{"compound": "Mo5CuAl2", "space_group": "P-4m2", "system": "neutral antisite aluminum on the molybdenum sublattice (Al_Mo) (next to 4 Al, 2 Cu and 8 Mo), calculated in a cell of 32 atoms", "method": "r2SCAN meta-GGA", "mean outward displacement of first-shell atoms from the defect site [Å]": 0.003, "maximum host-atom displacement Δr_max [Å]": 0.070}